Computed values

r2SCAN+U predicts that orthorhombic TmCoO3 has a number of electrons in occupied 5d states per Tm atom of 1.2, a barycentre of the filled part of the Tm 5d band referenced to the valence band edge E_v of -3.29 eV, a number of electrons in occupied 3d states per Co atom of 7.2, a barycentre of the filled part of the Co 3d band referenced to the valence band edge E_v of -2.19 eV, a number of electrons in occupied 2p states per O atom of 5.0 and a barycentre of the filled part of the O 2p band referenced to the valence band edge E_v of -2.71 eV.
DFT-r2SCAN predicts that Ni2VSe4 (#12) has a number of electrons in occupied 3d states per Ni atom of 8.6, a Ni 3d-band center vs. E_F (occupied states) of -2.57 eV, a number of electrons in occupied 3d states per V atom of 3.8, a V 3d-band center vs. E_F (occupied states) of -2.24 eV, a number of electrons in occupied 4p states per Se atom of 4.6 and a Se 4p-band center vs. E_F (occupied states) of -3.74 eV.
DFT-r2SCAN predicts that Sc4ZnSnO (#63) has a number of electrons in occupied 3d states per Sc atom of 1.9, a Sc 3d-band center vs. E_F (occupied states) of -1.96 eV, a number of electrons in occupied 3d states per Zn atom of 9.9, a Zn 3d-band center vs. E_F (occupied states) of -7.00 eV, a number of electrons in occupied 5s states per Sn atom of 1.4 and a Sn 5s-band center vs. E_F (occupied states) of -8.00 eV.
DFT-r2SCAN predicts that YPdPtAl (#187) has a number of electrons in occupied 4d states per Y atom of 2.0, an Y 4d-band center vs. E_F (occupied states) of -2.75 eV, a number of electrons in occupied 4d states per Pd atom of 9.3, a Pd 4d-band center vs. E_F (occupied states) of -3.44 eV, a number of electrons in occupied 5d states per Pt atom of 9.0 and a Pt 5d-band center vs. E_F (occupied states) of -3.65 eV.
DFT-r2SCAN predicts that Ti8MoGa2 (#71) has a number of electrons in occupied 3d states per Ti atom of 2.9, a Ti 3d-band center vs. E_F (occupied states) of -1.31 eV, a number of electrons in occupied 4d states per Mo atom of 5.6, a Mo 4d-band center vs. E_F (occupied states) of -2.06 eV, a number of electrons in occupied 4s states per Ga atom of 1.2 and a Ga 4s-band center vs. E_F (occupied states) of -6.79 eV.
r2SCAN+rVV10 predicts that C22H18 (#2) has a number of electrons in occupied 2p states per C atom of 3.1, a barycentre of the filled part of the C 2p band referenced to the valence band edge E_v of -5.34 eV, a number of electrons in occupied 1s states per H atom of 0.7 and a barycentre of the filled part of the H 1s band referenced to the valence band edge E_v of -5.95 eV.
DFT-r2SCAN predicts that Zr2Mn2C3 (C2/m) has a number of electrons in occupied 4d states per Zr atom of 2.9, a number of electrons in occupied 3d states per Mn atom of 5.6, a Mn 3d-band center vs. E_F (occupied states) of -2.91 eV, a number of electrons in occupied 2p states per C atom of 3.4 and a C 2p-band center vs. E_F (occupied states) of -3.62 eV.
r2SCAN+rVV10 predicts that Ba4PtSeBr2 (#10) has a number of electrons in occupied 5p states per Ba atom of 6.0, a Ba 5p-band center vs. E_F (occupied states) of -14.63 eV, a number of electrons in occupied 5d states per Pt atom of 9.5, a Pt 5d-band center vs. E_F (occupied states) of -3.11 eV, a number of electrons in occupied 4p states per Se atom of 5.4 and a Se 4p-band center vs. E_F (occupied states) of -3.79 eV.
DFT-r2SCAN predicts that NaBaP3O6N3H3 (#12) has a number of electrons in occupied 2p states per N atom of 4.5, a barycentre of the filled part of the N 2p band referenced to the valence band edge E_v of -4.50 eV, a number of electrons in occupied 1s states per H atom of 0.4 and a barycentre of the filled part of the H 1s band referenced to the valence band edge E_v of -7.28 eV.
DFT-r2SCAN predicts that V5TcSi2 (#115) has a number of electrons in occupied 3d states per V atom of 4.0, a V 3d-band center vs. E_F (occupied states) of -1.65 eV, a number of electrons in occupied 4d states per Tc atom of 6.3, a Tc 4d-band center vs. E_F (occupied states) of -2.70 eV, a number of electrons in occupied 3p states per Si atom of 3.1 and a Si 3p-band center vs. E_F (occupied states) of -3.70 eV.
DFT-r2SCAN gives Hf2FeGa (#123) a number of electrons in occupied 5d states per Hf atom of 3.1, a Hf 5d-band center vs. E_F (occupied states) of -2.46 eV, a number of electrons in occupied 3d states per Fe atom of 6.8, a Fe 3d-band center vs. E_F (occupied states) of -2.00 eV, a number of electrons in occupied 4s states per Ga atom of 1.1 and a Ga 4s-band center vs. E_F (occupied states) of -7.20 eV.
r2SCAN+rVV10 gives Pb5CdBr12 (C2/m) a number of electrons in occupied 6s states per Pb atom of 2.0, a barycentre of the filled part of the Pb 6s band referenced to the valence band edge E_v of -6.34 eV, a number of electrons in occupied 6p states per Pb atom of 1.4, a number of electrons in occupied 4d states per Cd atom of 10, a barycentre of the filled part of the Cd 4d band referenced to the valence band edge E_v of -7.34 eV and a number of electrons in occupied 4p states per Br atom of 5.4.
DFT-r2SCAN predicts that Sr2Nb5O9 (#123) has a number of electrons in occupied 4d states per Nb atom of 3.3, a Nb 4d-band center vs. E_F (occupied states) of -4.18 eV, a number of electrons in occupied 2p states per O atom of 5.0 and an O 2p-band center vs. E_F (occupied states) of -6.04 eV.
DFT-r2SCAN gives RhPtIn (#194) a number of electrons in occupied 5p states per In atom of 2.0 and an In 5p-band center vs. E_F (occupied states) of -4.06 eV.
DFT-r2SCAN gives V4Au2CN (#164) a number of electrons in occupied 2p states per N atom of 4.1 and a N 2p-band center vs. E_F (occupied states) of -6.58 eV.
r2SCAN+rVV10 predicts that (H3O)2SnCl6·8H2O (#14) has a number of electrons in occupied 1s states per H atom of 0.4, a barycentre of the filled part of the H 1s band referenced to the valence band edge E_v of -6.77 eV, a number of electrons in occupied 3p states per Cl atom of 5.5 and a barycentre of the filled part of the Cl 3p band referenced to the valence band edge E_v of -1.06 eV.
r2SCAN+U predicts that CrWO4 (#7) has a number of electrons in occupied 3d states per Cr atom of 4.0, a barycentre of the filled part of the Cr 3d band referenced to the valence band edge E_v of -3.56 eV, a number of electrons in occupied 5d states per W atom of 3.2, a barycentre of the filled part of the W 5d band referenced to the valence band edge E_v of -5.60 eV, a number of electrons in occupied 2p states per O atom of 4.9 and a barycentre of the filled part of the O 2p band referenced to the valence band edge E_v of -5.12 eV.
DFT-r2SCAN gives Sc4AuC2As (#187) a number of electrons in occupied 3d states per Sc atom of 1.7, a number of electrons in occupied 5d states per Au atom of 9.7, an Au 5d-band center vs. E_F (occupied states) of -5.07 eV, a number of electrons in occupied 2p states per C atom of 3.5, a C 2p-band center vs. E_F (occupied states) of -2.16 eV and a number of electrons in occupied 4s states per As atom of 1.6.
DFT-r2SCAN gives Sc2SbSe (#187) a number of electrons in occupied 4p states per Se atom of 4.8 and a Se 4p-band center vs. E_F (occupied states) of -4.69 eV.
DFT-r2SCAN predicts that Sc2Ir5AlSi2 (#127) has a number of electrons in occupied 3p states per Si atom of 2.8 and a Si 3p-band center vs. E_F (occupied states) of -5.40 eV.
DFT-r2SCAN gives PdAu3Zn2 (#12) a number of electrons in occupied 4d states per Pd atom of 9.6, a Pd 4d-band center vs. E_F (occupied states) of -2.62 eV, a number of electrons in occupied 5d states per Au atom of 9.8, an Au 5d-band center vs. E_F (occupied states) of -4.65 eV, a number of electrons in occupied 3d states per Zn atom of 10 and a Zn 3d-band center vs. E_F (occupied states) of -7.54 eV.
DFT-r2SCAN predicts that Mg6In5Sn (#65) has a number of electrons in occupied 5s states per In atom of 1.5, an In 5s-band center vs. E_F (occupied states) of -5.43 eV, a number of electrons in occupied 5p states per In atom of 2.8, an In 5p-band center vs. E_F (occupied states) of -3.05 eV, a number of electrons in occupied 5s states per Sn atom of 1.7 and a Sn 5s-band center vs. E_F (occupied states) of -7.20 eV.
DFT-r2SCAN gives HfNbRu2 (#123) a number of electrons in occupied 5d states per Hf atom of 2.9, a Hf 5d-band center vs. E_F (occupied states) of -3.50 eV, a number of electrons in occupied 4d states per Nb atom of 4.0, a Nb 4d-band center vs. E_F (occupied states) of -3.42 eV, a number of electrons in occupied 4d states per Ru atom of 7.3 and a Ru 4d-band center vs. E_F (occupied states) of -3.39 eV.
DFT-r2SCAN predicts that Mo6Fe3PtN2 (#4) has a number of electrons in occupied 4d states per Mo atom of 5.1, a Mo 4d-band center vs. E_F (occupied states) of -3.07 eV, a number of electrons in occupied 3d states per Fe atom of 6.6, a Fe 3d-band center vs. E_F (occupied states) of -2.93 eV, a number of electrons in occupied 5d states per Pt atom of 8.8 and a Pt 5d-band center vs. E_F (occupied states) of -4.37 eV.